## BaGaSnH (P3m1)
r2SCAN with spin–orbit coupling results
remark: The undoped crystal's own electrons and holes change the coefficient by 10 μV/K or more up to 10¹⁸ per cm³ at 600 K and up to 10¹⁹ at 900 K, and the second set's often at heavier doping and lower temperature too. Those values hang on the gap, and on giving electrons and holes the same relaxation time. r2SCAN usually makes a gap too narrow. HSE06 gives these bands a gap of 0.69 eV
undoped electrical conductivity over relaxation time at 300 K: 0.00019 ×10¹⁸ per Ω m s
undoped electrical conductivity over relaxation time at 600 K: 0.032 ×10¹⁸ per Ω m s
undoped electrical conductivity over relaxation time at 900 K: 0.28 ×10¹⁸ per Ω m s

## BaZnSi (P63/mmc)
r2SCAN with spin–orbit coupling results
remark: The undoped crystal's own electrons and holes change the coefficient by 10 μV/K or more up to 10²¹ per cm³ at 300 K, up to 10²¹ at 600 K and up to 10²¹ at 900 K, and the second set's often at heavier doping and lower temperature too. Those values, of which some even have their sign reversed, hang on the overlap, and on giving electrons and holes the same relaxation time. r2SCAN can close a real gap. HSE06 gives these bands no gap
undoped electrical conductivity over relaxation time at 300 K: 90 ×10¹⁸ per Ω m s
undoped electrical conductivity over relaxation time at 600 K: 91 ×10¹⁸ per Ω m s
undoped electrical conductivity over relaxation time at 900 K: 93 ×10¹⁸ per Ω m s

## K2NaGaP2 (Ibam)
r2SCAN with spin–orbit coupling results
undoped conductivity σ along lattice vector a divided by scattering time τ at 900 K: 0.00016 ×10¹⁸ per Ω m s
undoped electrical conductivity over relaxation time along the b axis at 900 K: 8.8e-05 ×10¹⁸ per Ω m s
undoped electrical conductivity over relaxation time along the c axis at 900 K: 0.00030 ×10¹⁸ per Ω m s

## AgGaTeSe (I212121)
r2SCAN with spin–orbit coupling results
remark: The undoped crystal's own electrons and holes change the coefficient by 10 μV/K or more up to 10¹⁸ per cm³ at 900 K, and the second set's often at heavier doping and lower temperature too. Those values hang on the gap, and on giving electrons and holes the same relaxation time. r2SCAN usually makes a gap too narrow. HSE06 gives these bands a gap of 1.18 eV
undoped electrical conductivity over relaxation time at 600 K: 0.0030 ×10¹⁸ per Ω m s
undoped electrical conductivity over relaxation time at 900 K: 0.059 ×10¹⁸ per Ω m s

## Cu2ZnSnTe2Se2 (Fmm2)
r2SCAN with spin–orbit coupling results
remark: The undoped crystal's own electrons and holes change the coefficient by 10 μV/K or more up to 10²⁰ per cm³ at 300 K, up to 10²⁰ at 600 K and up to 10²¹ at 900 K, and the second set's often at heavier doping and lower temperature too. Those values hang on the overlap, and on giving electrons and holes the same relaxation time. r2SCAN can close a real gap. HSE06 gives these bands a gap of 0.19 eV
undoped electrical conductivity over relaxation time at 300 K: 8.1 ×10¹⁸ per Ω m s
undoped electrical conductivity over relaxation time at 600 K: 9.7 ×10¹⁸ per Ω m s
undoped electrical conductivity over relaxation time at 900 K: 13 ×10¹⁸ per Ω m s

## Li4Ba3Sb4 (Immm)
r2SCAN with spin–orbit coupling results
remark: The undoped crystal's own electrons and holes change the coefficient by 10 μV/K or more up to 10²⁰ per cm³ at 300 K, up to 10²⁰ at 600 K and up to 10²⁰ at 900 K, and the second set's often at heavier doping and lower temperature too. Those values, of which some even have their sign reversed, hang on the overlap, and on giving electrons and holes the same relaxation time. r2SCAN can close a real gap. HSE06 gives these bands a gap of 0.02 eV
undoped conductivity σ along lattice vector a divided by scattering time τ at 300 K: 9.1 ×10¹⁸ per Ω m s
undoped conductivity σ along lattice vector a divided by scattering time τ at 600 K: 13 ×10¹⁸ per Ω m s
undoped conductivity σ along lattice vector a divided by scattering time τ at 900 K: 17 ×10¹⁸ per Ω m s
undoped electrical conductivity over relaxation time along the b axis at 300 K: 21 ×10¹⁸ per Ω m s
undoped electrical conductivity over relaxation time along the b axis at 600 K: 29 ×10¹⁸ per Ω m s
undoped electrical conductivity over relaxation time along the b axis at 900 K: 37 ×10¹⁸ per Ω m s

## ordered HgTe0.75Se0.25 (Pmn21)
HSE06 with spin–orbit coupling results
undoped electrical conductivity over relaxation time at 300 K: 0.47 ×10¹⁸ per Ω m s
undoped electrical conductivity over relaxation time at 600 K: 1.4 ×10¹⁸ per Ω m s
undoped electrical conductivity over relaxation time at 900 K: 2.5 ×10¹⁸ per Ω m s

## Ca2Bi (I4/mmm)
r2SCAN with spin–orbit coupling results
remark: The undoped crystal's own electrons and holes change the coefficient by 10 μV/K or more up to 10¹⁹ per cm³ at 300 K, up to 10²⁰ at 600 K and up to 10²¹ at 900 K, and the second set's often at heavier doping and lower temperature too. Those values, of which some even have their sign reversed, hang on the gap, and on giving electrons and holes the same relaxation time. r2SCAN usually makes a gap too narrow. HSE06 gives these bands a gap of 0.44 eV
undoped conductivity σ along lattice vector a divided by scattering time τ at 300 K: 0.41 ×10¹⁸ per Ω m s
undoped conductivity σ along lattice vector a divided by scattering time τ at 600 K: 3.6 ×10¹⁸ per Ω m s
undoped conductivity σ along lattice vector a divided by scattering time τ at 900 K: 8.6 ×10¹⁸ per Ω m s
undoped electrical conductivity over relaxation time along the c axis at 300 K: 0.13 ×10¹⁸ per Ω m s
undoped electrical conductivity over relaxation time along the c axis at 600 K: 0.68 ×10¹⁸ per Ω m s
undoped electrical conductivity over relaxation time along the c axis at 900 K: 1.2 ×10¹⁸ per Ω m s

## LaInSe2 (Amm2)
HSE06 with spin–orbit coupling results
undoped conductivity σ along lattice vector a divided by scattering time τ at 300 K: 0.0056 ×10¹⁸ per Ω m s
undoped conductivity σ along lattice vector a divided by scattering time τ at 600 K: 0.34 ×10¹⁸ per Ω m s
undoped conductivity σ along lattice vector a divided by scattering time τ at 900 K: 1.7 ×10¹⁸ per Ω m s
undoped electrical conductivity over relaxation time along the b axis at 300 K: 0.0048 ×10¹⁸ per Ω m s
undoped electrical conductivity over relaxation time along the b axis at 600 K: 0.30 ×10¹⁸ per Ω m s
undoped electrical conductivity over relaxation time along the b axis at 900 K: 1.5 ×10¹⁸ per Ω m s

## GeSe (R-3m)
HSE06 with spin–orbit coupling results
undoped electrical conductivity over relaxation time at 300 K: 0.049 ×10¹⁸ per Ω m s
undoped electrical conductivity over relaxation time at 600 K: 1.0 ×10¹⁸ per Ω m s
undoped electrical conductivity over relaxation time at 900 K: 3.4 ×10¹⁸ per Ω m s

## zirconium triselenide (Cmcm)
r2SCAN with spin–orbit coupling results
remark: The undoped crystal's own electrons and holes change the coefficient by 10 μV/K or more up to 10¹⁹ per cm³ at 600 K and up to 10²⁰ at 900 K, and the second set's often at heavier doping and lower temperature too. Those values, of which some even have their sign reversed, hang on the gap, and on giving electrons and holes the same relaxation time. r2SCAN usually makes a gap too narrow. HSE06 gives these bands a gap of 0.91 eV
undoped electrical conductivity over relaxation time at 300 K: 0.00020 ×10¹⁸ per Ω m s
undoped electrical conductivity over relaxation time at 600 K: 0.088 ×10¹⁸ per Ω m s
undoped electrical conductivity over relaxation time at 900 K: 0.85 ×10¹⁸ per Ω m s

## RbAu(SeO4)2 (C2/m)
r2SCAN with spin–orbit coupling results
remark: The holes are so heavy that they may hop rather than move in bands, which the calculation assumes
undoped electrical conductivity over relaxation time at 900 K: 0.00013 ×10¹⁸ per Ω m s